crystal	space group	case	method	N(E) within ~0.2 eV of E$_F$ [states/eV per atom]
Ti$_2$SbTe$_2$	R-3m, rhombohedral	-	HSE06+D3(BJ)	0.440
AlRu$_4$Nb$_3$	P4/mmm, tetragonal	(110) slab, 6.5 Å thick	PBEsol	0.675
Ca3Rh	Pnma	(010) surface, 9.3 Å film	LDA	0.402
Fe$_2$NbTi$_3$	P4/mmm, tetragonal	(110) slab, 4.1 Å thick	PBEsol	1.026